Relaxed structures from a DFT study of Al on C's site at the 30° Shockley partial in C (Fd-3m)

They can include metastable forms and reference structures, such as a clean host or a free molecule. Learned potentials proposed many of the starting structures, and made any amorphous part.

The defect in the dipole's cell (AlC575, charge -1), relaxed in r2SCAN:
576
Lattice="13.4648 -12.3769 0.6472 12.7765 12.3769 -0.4994 0 0 10.0687" pbc="T T T"
C 7.854 5.915 -0.177
C 10.813 3.851 -0.057
C 16.621 4.382 -0.076
C 12.256 5.907 -0.055
C 16.61 5.914 -0.086
C 9.326 6.428 -0.111
C 18.054 6.434 -0.128
C 9.337 7.98 -0.095
C 9.403 1.783 -0.024
C 13.777 1.8 0.011
C 10.849 2.309 -0.018
C 15.212 2.32 -0.012
C 15.181 3.86 -0.045
C 12.268 4.366 -0.045
C 13.711 6.42 -0.05
C 13.719 7.96 -0.036
C 10.818 8.479 -0.048
C 15.17 8.471 -0.044
C 10.86 10.015 0
C 15.194 10.01 -0.009
C 12.337 10.545 0.023
C 8.117 -0.291 0.133
C 12.399 -0.261 0.084
C 9.509 0.238 0.076
C 8.142 -1.851 0.206
C 18.372 -4.375 0.306
C 6.735 -3.938 0.312
C 6.734 -2.452 0.303
C 19.827 -2.3 0.347
C 5.279 -4.427 0.374
C 19.835 -3.853 0.374
C 3.852 -1.859 0.467
C 21.312 -1.82 0.535
C 3.887 -0.281 0.559
C 21.305 -0.325 0.578
C 2.509 0.251 0.622
C 25.91 -0.26 0.737
C 2.629 1.816 0.742
C 24.498 0.254 0.787
C 4.129 2.317 0.804
C 4.16 3.862 0.864
C 21.665 2.434 0.998
C 21.672 3.942 0.995
C 5.642 4.356 0.977
C 7.118 6.441 1.045
C 20.238 1.903 1.094
C 8.607 3.842 1.139
C 18.788 4.411 1.111
C 18.782 5.932 1.108
C 6.027 -0.435 1.202
C 7.183 1.745 1.155
C 15.951 1.81 1.247
C 8.639 2.295 1.187
C 17.379 2.339 1.202
C 13.004 3.853 1.224
C 17.353 3.877 1.17
C 10.07 4.364 1.178
C 14.45 4.369 1.214
C 10.061 5.911 1.167
C 14.438 5.907 1.204
C 11.526 6.422 1.198
C 15.885 6.422 1.185
C 11.537 7.965 1.216
C 15.889 7.955 1.194
C 13 8.479 1.233
C 14.578 -0.256 1.331
C 18.898 -0.209 1.313
C 11.659 0.252 1.333
C 16.009 0.266 1.303
C 20.225 0.412 1.271
C 11.594 1.795 1.266
C 13.037 2.312 1.258
C 13.036 10.024 1.275
C 14.493 10.538 1.278
C 11.749 -10.539 1.391
C 13.205 -10.025 1.388
C 13.241 -8.48 1.431
C 14.702 -7.973 1.446
C 13.235 -3.856 1.441
C 13.201 -2.316 1.407
C 10.288 -1.813 1.418
C 14.643 -1.799 1.398
C 10.228 -0.271 1.36
C 7.347 0.204 1.351
C 10.352 -7.946 1.47
C 10.354 -6.418 1.48
C 14.713 -6.428 1.465
C 11.802 -5.906 1.461
C 16.175 -5.92 1.496
C 11.789 -4.371 1.451
C 16.166 -4.372 1.486
C 8.886 -3.878 1.496
C 17.627 -3.853 1.525
C 8.861 -2.342 1.464
C 17.598 -2.303 1.478
C 6.009 -1.907 1.55
C 19.054 -1.76 1.507
C 19.115 -6.456 1.62
C 7.454 -5.929 1.56
C 7.449 -4.412 1.556
C 20.587 -4.372 1.686
C 4.557 -3.915 1.657
C 4.573 -2.392 1.671
C 22.07 -3.867 1.797
C 22.085 -2.317 1.841
C 4.739 0.214 1.794
C 23.639 -1.828 1.909
C 1.788 -0.27 1.863
C 0.373 0.26 1.897
C 23.898 -0.327 2.008
Al 22.2 0.25 2.083
C 4.865 1.765 2.059
C 22.384 2.044 2.24
C 6.385 2.247 2.303
C 6.384 3.822 2.286
C 20.954 4.435 2.296
C 7.855 5.916 2.341
C 19.51 2.425 2.364
C 19.505 3.927 2.354
C 7.858 4.353 2.357
C 16.624 4.381 2.441
C 16.612 5.914 2.43
C 9.326 6.429 2.406
C 18.057 6.433 2.389
C 9.337 7.982 2.425
C 18.126 0.287 2.531
C 9.394 1.781 2.496
C 13.78 1.8 2.527
C 18.1 1.843 2.459
C 10.846 2.307 2.501
C 15.216 2.319 2.504
C 10.812 3.85 2.46
C 15.184 3.859 2.472
C 12.267 4.366 2.472
C 12.256 5.907 2.462
C 13.712 6.421 2.467
C 13.72 7.962 2.481
C 10.815 8.482 2.477
C 15.175 8.473 2.472
C 10.853 10.02 2.525
C 15.206 10.015 2.507
C 13.914 -10.549 2.631
C 12.406 -0.26 2.6
C 16.73 -0.243 2.584
C 9.469 0.24 2.606
C 13.839 0.257 2.58
C 12.328 10.545 2.555
C 11.049 -9.968 2.682
C 15.385 -10.035 2.655
C 15.423 -8.492 2.706
C 11.088 -8.446 2.711
C 12.528 -7.947 2.701
C 12.534 -6.415 2.715
C 13.984 -5.908 2.719
C 9.617 -4.383 2.743
C 13.972 -4.369 2.71
C 11.057 -3.862 2.71
C 15.424 -3.856 2.722
C 11.026 -2.323 2.678
C 15.389 -2.314 2.682
C 8.119 -1.833 2.728
C 12.461 -1.803 2.654
C 16.833 -1.789 2.688
C 8.025 -0.3 2.661
C 16.897 -7.989 2.755
C 8.179 -6.43 2.797
C 16.909 -6.438 2.774
C 9.627 -5.913 2.754
C 18.379 -5.928 2.841
C 18.376 -4.368 2.826
C 6.716 -3.895 2.833
C 6.701 -2.351 2.824
C 5.277 -4.418 2.892
C 19.848 -3.841 2.896
C 19.846 -2.278 2.885
C 3.886 -1.858 2.982
C 3.992 -0.301 3.064
C 2.555 0.246 3.123
C 21.356 -1.793 3.152
C 25.884 -0.26 3.303
C 24.462 0.257 3.316
C 2.641 1.811 3.253
C 4.134 2.309 3.316
C 20.229 0.422 3.376
C 4.163 3.86 3.378
C 21.668 2.445 3.517
C 21.671 3.947 3.548
C 5.644 4.356 3.493
C 21.417 -0.317 3.588
C 20.25 1.904 3.572
C 18.787 4.411 3.638
C 18.782 5.932 3.63
C 7.119 6.442 3.563
C 7.161 1.738 3.681
C 8.632 2.288 3.706
C 17.376 2.34 3.725
C 8.603 3.838 3.656
C 13.004 3.853 3.74
C 17.351 3.877 3.693
C 10.069 4.361 3.695
C 14.45 4.369 3.73
C 10.061 5.909 3.684
C 14.438 5.906 3.721
C 11.527 6.42 3.716
C 15.884 6.421 3.702
C 11.538 7.963 3.733
C 15.887 7.952 3.712
C 13.002 8.477 3.75
C 18.923 -0.198 3.785
C 11.663 0.252 3.842
C 16.002 0.265 3.831
C 11.596 1.795 3.781
C 15.949 1.81 3.77
C 13.038 2.312 3.774
C 13.039 10.02 3.79
C 14.498 10.536 3.792
C 11.743 -10.537 3.903
C 13.203 -10.025 3.907
C 13.239 -8.479 3.949
C 13.2 -2.316 3.926
C 10.29 -1.813 3.929
C 14.642 -1.799 3.918
C 10.235 -0.27 3.868
C 14.575 -0.256 3.857
C 7.271 0.202 3.936
C 14.701 -7.972 3.965
C 10.351 -7.943 3.994
C 10.355 -6.417 4.002
C 14.713 -6.427 3.983
C 11.802 -5.906 3.98
C 16.176 -5.918 4.014
C 11.789 -4.371 3.97
C 16.168 -4.369 4.004
C 8.886 -3.879 4.008
C 13.234 -3.856 3.959
C 17.631 -3.848 4.043
C 8.863 -2.343 3.976
C 17.6 -2.296 3.996
C 19.061 -1.744 4.022
C 19.117 -6.455 4.136
C 7.454 -5.929 4.072
C 7.449 -4.412 4.064
C 20.592 -4.37 4.206
C 4.552 -3.919 4.179
C 4.563 -2.399 4.207
C 5.983 -1.904 4.16
C 22.078 -3.879 4.324
C 22.105 -2.338 4.39
C 23.599 -1.822 4.439
C 1.802 -0.272 4.372
C 4.66 0.22 4.377
C 0.387 0.258 4.408
C 5.971 -0.432 4.524
C 23.688 -0.256 4.573
C 4.843 1.775 4.587
C 22.236 0.278 4.697
C 22.348 1.86 4.73
C 6.378 2.258 4.823
C 6.381 3.825 4.804
C 20.955 4.439 4.821
C 19.53 2.367 4.889
C 19.516 3.907 4.877
C 7.857 4.353 4.874
C 7.856 5.914 4.858
C 16.61 5.913 4.948
C 9.329 6.424 4.925
C 18.054 6.434 4.906
C 9.342 7.972 4.944
C 9.403 1.782 5.01
C 13.776 1.8 5.045
C 18.113 1.835 4.979
C 10.849 2.309 5.016
C 15.212 2.32 5.022
C 10.814 3.85 4.977
C 15.181 3.859 4.99
C 12.268 4.366 4.989
C 16.62 4.382 4.958
C 12.257 5.906 4.98
C 13.711 6.42 4.984
C 13.719 7.959 4.998
C 10.817 8.482 4.991
C 15.17 8.47 4.99
C 10.855 10.026 5.039
C 15.194 10.009 5.026
C 13.919 -10.549 5.145
C 12.399 -0.261 5.119
C 16.758 -0.243 5.102
C 9.509 0.238 5.11
C 13.831 0.256 5.099
C 18.19 0.296 5.051
C 12.331 10.543 5.064
C 11.033 -10.022 5.194
C 15.389 -10.036 5.17
C 11.064 -8.475 5.229
C 15.425 -8.493 5.221
C 12.518 -7.966 5.218
C 12.527 -6.424 5.233
C 13.982 -5.913 5.236
C 13.971 -4.371 5.227
C 11.055 -3.86 5.228
C 15.425 -3.857 5.239
C 11.023 -2.322 5.195
C 15.389 -2.313 5.199
C 8.142 -1.851 5.24
C 12.458 -1.803 5.172
C 16.838 -1.788 5.206
C 8.117 -0.291 5.167
C 16.899 -7.99 5.271
C 8.176 -6.422 5.32
C 16.911 -6.437 5.291
C 9.625 -5.91 5.273
C 9.614 -4.38 5.261
C 18.379 -4.362 5.342
C 6.735 -3.938 5.347
C 6.734 -2.452 5.337
C 18.381 -5.926 5.357
C 5.279 -4.427 5.408
C 19.853 -3.832 5.413
C 19.853 -2.252 5.398
C 3.852 -1.859 5.502
C 3.888 -0.281 5.594
C 21.383 -1.778 5.654
C 2.509 0.25 5.657
C 25.884 -0.265 5.795
C 24.464 0.262 5.829
C 2.63 1.815 5.776
C 4.13 2.317 5.838
C 4.161 3.863 5.898
C 21.528 -0.213 5.956
C 21.667 2.396 6.035
C 21.68 3.921 6.049
C 5.643 4.357 6.011
C 18.784 4.419 6.149
C 18.78 5.937 6.144
C 7.12 6.441 6.078
C 6.027 -0.435 6.235
C 7.183 1.745 6.189
C 20.23 1.911 6.155
C 8.639 2.294 6.221
C 17.374 2.343 6.239
C 8.607 3.84 6.173
C 17.349 3.88 6.207
C 10.071 4.362 6.212
C 14.45 4.369 6.248
C 10.063 5.907 6.201
C 14.438 5.907 6.238
C 11.527 6.421 6.232
C 15.885 6.422 6.219
C 15.889 7.954 6.228
C 16.003 0.266 6.343
C 11.594 1.794 6.3
C 15.947 1.811 6.284
C 13.037 2.312 6.292
C 13.004 3.852 6.258
C 11.538 7.965 6.25
C 13.001 8.477 6.267
C 13.035 10.021 6.31
C 14.494 10.536 6.312
C 11.75 -10.543 6.419
C 13.207 -10.028 6.421
C 13.2 -2.317 6.442
C 14.641 -1.8 6.434
C 10.228 -0.271 6.395
C 14.575 -0.256 6.369
C 18.892 -0.208 6.351
C 7.348 0.204 6.385
C 11.659 0.252 6.367
C 13.239 -8.484 6.465
C 10.35 -7.955 6.508
C 14.701 -7.974 6.481
C 10.353 -6.422 6.517
C 14.712 -6.43 6.5
C 11.8 -5.91 6.496
C 16.175 -5.92 6.531
C 11.788 -4.373 6.486
C 16.166 -4.371 6.52
C 8.886 -3.877 6.532
C 13.234 -3.858 6.476
C 8.861 -2.342 6.499
C 17.597 -2.301 6.512
C 10.288 -1.813 6.452
C 19.055 -1.752 6.546
C 20.219 0.434 6.507
C 7.453 -5.925 6.598
C 7.448 -4.409 6.593
C 17.629 -3.85 6.559
C 6.009 -1.907 6.584
C 19.117 -6.454 6.653
C 20.594 -4.37 6.719
C 4.557 -3.915 6.691
C 4.573 -2.392 6.705
C 22.08 -3.879 6.833
C 4.741 0.213 6.827
C 22.112 -2.334 6.893
C 1.788 -0.272 6.896
C 0.369 0.256 6.931
C 23.615 -1.825 6.954
C 23.747 -0.258 7.072
C 22.366 0.276 7.141
C 4.866 1.765 7.093
C 22.391 1.859 7.236
C 6.386 2.247 7.337
C 6.384 3.821 7.32
C 20.958 4.431 7.329
C 19.505 2.453 7.4
C 19.501 3.942 7.391
C 7.858 4.352 7.39
C 7.855 5.913 7.374
C 9.328 6.424 7.44
C 18.055 6.437 7.424
C 9.394 1.781 7.53
C 18.097 1.85 7.496
C 10.846 2.307 7.535
C 15.213 2.32 7.54
C 10.812 3.849 7.495
C 15.182 3.86 7.507
C 12.267 4.365 7.506
C 16.621 4.383 7.476
C 12.257 5.906 7.497
C 16.61 5.916 7.465
C 13.712 6.42 7.501
C 9.339 7.972 7.458
C 13.721 7.961 7.515
C 10.815 8.481 7.509
C 15.175 8.473 7.506
C 15.208 10.014 7.54
C 12.405 -0.26 7.635
C 16.728 -0.243 7.624
C 9.469 0.241 7.641
C 13.836 0.257 7.616
C 18.123 0.285 7.569
C 13.778 1.8 7.562
C 10.851 10.026 7.56
C 12.327 10.542 7.585
C 13.913 -10.551 7.665
C 11.05 -10.015 7.708
C 15.386 -10.036 7.689
C 11.07 -8.474 7.745
C 15.423 -8.493 7.74
C 12.521 -7.965 7.735
C 12.528 -6.425 7.749
C 13.97 -4.372 7.744
C 11.056 -3.862 7.745
C 11.026 -2.323 7.712
C 15.387 -2.316 7.716
C 12.461 -1.804 7.689
C 16.832 -1.79 7.723
C 8.025 -0.299 7.695
C 16.898 -7.99 7.789
C 8.182 -6.43 7.831
C 16.91 -6.438 7.808
C 9.627 -5.913 7.788
C 13.981 -5.914 7.753
C 9.617 -4.383 7.777
C 15.423 -3.858 7.756
C 8.119 -1.832 7.762
C 18.38 -5.928 7.874
C 5.276 -4.416 7.926
C 18.379 -4.365 7.857
C 6.715 -3.892 7.868
C 19.855 -3.838 7.925
C 6.701 -2.35 7.858
C 19.857 -2.268 7.904
C 3.887 -1.859 8.015
C 21.4 -1.787 8.132
C 3.995 -0.301 8.096
C 2.559 0.245 8.153
C 20.276 0.429 8.203
C 25.877 -0.265 8.321
C 21.604 -0.22 8.325
C 2.642 1.81 8.287
C 24.456 0.261 8.358
C 4.135 2.309 8.35
C 4.163 3.859 8.412
C 21.679 2.4 8.532
C 5.643 4.355 8.527
C 20.257 1.905 8.575
C 21.685 3.922 8.557
C 7.118 6.439 8.594
C 7.161 1.738 8.716
C 8.632 2.289 8.741
C 8.603 3.838 8.691
C 17.35 3.88 8.727
C 10.069 4.361 8.73
C 18.785 4.419 8.671
C 10.061 5.908 8.718
C 18.78 5.937 8.664
C 11.527 6.42 8.748
C 15.883 6.422 8.737
C 15.887 7.953 8.747
C 18.971 -0.21 8.799
C 11.596 1.795 8.816
C 15.948 1.811 8.805
C 13.037 2.313 8.808
C 17.375 2.341 8.759
C 13.004 3.853 8.775
C 14.449 4.37 8.765
C 14.437 5.907 8.756
C 11.539 7.961 8.765
C 13.003 8.476 8.783
C 13.041 10.019 8.822
C 14.5 10.536 8.823
C 11.748 -10.545 8.942
C 13.205 -10.028 8.941
C 10.235 -0.269 8.902
C 14.574 -0.256 8.891
C 11.662 0.252 8.877
C 16.001 0.265 8.865
C 13.238 -8.484 8.983
C 10.352 -7.954 9.023
C 14.701 -7.974 8.999
C 10.355 -6.422 9.033
C 14.711 -6.43 9.017
C 11.801 -5.91 9.013
C 16.175 -5.92 9.048
C 11.788 -4.373 9.003
C 16.167 -4.371 9.036
C 8.886 -3.878 9.041
C 13.234 -3.858 8.993
C 8.863 -2.342 9.01
C 13.2 -2.317 8.96
C 17.602 -2.298 9.023
C 10.29 -1.813 8.964
C 14.641 -1.8 8.952
C 19.071 -1.756 9.049
C 7.271 0.202 8.97
C 7.454 -5.926 9.103
C 7.449 -4.41 9.096
C 17.631 -3.851 9.075
C 19.115 -6.457 9.169
C 20.588 -4.376 9.236
C 4.552 -3.918 9.214
C 4.563 -2.399 9.242
C 5.983 -1.903 9.195
C 22.072 -3.881 9.344
C 22.092 -2.343 9.394
C 1.808 -0.272 9.396
C 4.66 0.22 9.411
C 0.397 0.257 9.43
C 23.597 -1.826 9.477
C 5.971 -0.432 9.559
C 23.702 -0.26 9.6
C 22.253 0.276 9.623
C 4.843 1.775 9.622
C 22.355 1.855 9.756
C 6.381 3.825 9.839
C 20.957 4.437 9.837
C 6.378 2.259 9.858
C 19.537 2.365 9.903
C 19.519 3.905 9.897
C 7.857 4.354 9.908
C 18.12 1.833 10.005
C 16.766 -0.245 10.124
C 13.831 0.256 10.133
C 18.207 0.293 10.071
C 13.921 -10.55 10.178
C 11.036 -10.024 10.229
C 15.39 -10.036 10.204
C 11.023 -2.322 10.229
C 15.392 -2.313 10.232
C 12.458 -1.804 10.206
C 16.842 -1.788 10.236
C 11.064 -8.476 10.263
C 15.425 -8.493 10.255
C 12.519 -7.966 10.252
C 16.898 -7.992 10.305
C 8.178 -6.423 10.342
C 12.527 -6.425 10.266
C 16.908 -6.441 10.324
C 9.626 -5.91 10.303
C 13.982 -5.913 10.27
C 9.615 -4.381 10.293
C 13.971 -4.371 10.261
C 11.055 -3.861 10.262
C 15.425 -3.857 10.273
C 18.376 -5.933 10.391
